First-principles data

alpha-GaN, Moᵢ defect, charge +1, spin 1/2, about C3v symmetry, nucleus: Ga with 4 N at 1.93 to 1.96 Å, 3.85 Å from the atom with the most spin, mean of 3 alike | HSE06 (remark: the isotropic part lacks core polarization) | smallest-magnitude principal value of the ⁶⁹Ga hyperfine tensor 18.8 MHz | intermediate-magnitude principal value of the ⁶⁹Ga hyperfine tensor 19.4 MHz | largest-magnitude principal value of the ⁶⁹Ga hyperfine tensor 22.4 MHz